Simulation summary

formula, space group, functional, remark, enthalpy of formation [eV/atom], experiment
tetragonal CrAu₂, I4/mmm, PET-OMat-S (machine-learned potential), -, 0.1, -
orthorhombic BaLuLiS₂Te, Cmcm, PET-MAD-S 1.6+D3(BJ) (machine-learned potential), -, -2.0, -
hexagonal Ti₃Cu₂In₃, P6̄2m, PBEsol, -, -0.2, -
tetragonal CrVNbN₃, I4mm, SevenNet-0 (machine-learned potential), doubtful: it relaxed to a cell whose proportions differ from the given one's by over 8%, -0.8, -
trigonal PtNi₈CuSn₂, P3m1, RPA@r²SCAN, -, -0.1, -
tetragonal MgHgGe₂As₄, I4̄, PBEsol+D3, doubtful: it includes the strain energy of another functional's geometry, -0.1, -
rhombohedral Nb₂GeSe₂, R3̄m, vdW-DF2, doubtful: it includes the strain energy of another functional's geometry, -0.4, -
orthorhombic MgCd₅S₆, C222, PBEsol+D3, doubtful: it includes the strain energy of another functional's geometry, -0.8, -
tetragonal Cu₂In, I4/mmm, r2SCAN, -, 0.0, "Cu2In (η, P63/mmc): formation enthalpy = -24 kJ/mol"
NiCu2Al4, Cmmm, BEEF-vdW, -, -0.3, -
hexagonal V₃Ir₃Ge₂Si, P6̄2m, r2SCAN, -, -0.6, -
cubic TiIrCoRu, F4̄3m, r2SCAN, -, -0.2, -